Calculations on the reaction [CH3O3S]* + Hf(NMe2)4 → NMe2* + [CH3O3S]Hf(NMe2)3 (Hf(NMe2)4 = tetrakis(dimethylamido)hafnium) at a full inhibitor layer of methanesulfonic acid (bound by MeSO3H + NH2* → CH3SO3* + NH3; 3.4 per nm²), less one molecule per cell, on amorphous Si3N4 with 4.3×10¹⁴ cm⁻² NH2 and 4.3×10¹⁴ cm⁻² NH (surface cell area 1.16 nm², p = 10 Pa) with transition-state theory on HSE06-D3(BJ)//r²SCAN+rVV10 (remark: not checked against measurements; an unconfirmed saddle; its edge-sharing tetrahedra may be unusually reactive; one patch of a glass that a learned potential made; the slab has a lower form; with estimated vibrations) yield a log10 of the rate constant of the reaction from the adsorbed state in s⁻¹ (250 °C) of -4.5. Calculations on the reaction [CH3O3S]* + Ru(tmm)(CO)3 → [CH3O3S]Ru(tmm)(CO)2* + CO (Ru(tmm)(CO)3 = tricarbonyl(trimethylenemethane)ruthenium) at a full inhibitor layer of methanesulfonic acid (bound by MeSO3H + OH* → CH3SO3* + H2O; 0.7 per nm²) on methylated amorphous SiO2 (a model of SiOCH), with 2.8 Si-CH3 and 1.4 OH per nm² (1.45 nm² cell, gas at 10 Pa) with transition-state theory on optB88-vdW//r²SCAN+rVV10 (remark: not checked against measurements; an unconfirmed saddle; one patch of a glass that a learned potential made; the slab may have a lower form; with estimated vibrations) yield a log10 of the rate constant of the reaction from the adsorbed state in s⁻¹ (250 °C) of -4.7.